First-principles data

vdW-DF-cx gives InScN2 [R-3m] a mean electron effective mass of 0.41 electron masses. BLYP+D3(BJ) gives MgBa2S2I2 [I4/mmm] a mean electron effective mass of 0.43 electron masses. PBEsol predicts that Ba4SSe3 [R-3m] has a mean electron effective mass of 0.40 electron masses. TASK gives AgNaSe [Cmme] a mean electron effective mass of 0.50 electron masses.